Computed values

[PBE] ordered CsCl₀.₅Br₀.₅ (space group R3̄m, No. 166), (101̄0) surface, t_film = 7.4 Å: EA = 1.42 eV
[PBE] ordered PtGe₀.₅Si₀.₅ (space group Pmn2₁, No. 31), (100) surface, t_film = 7.3 Å: vacuum work function = 4.76 eV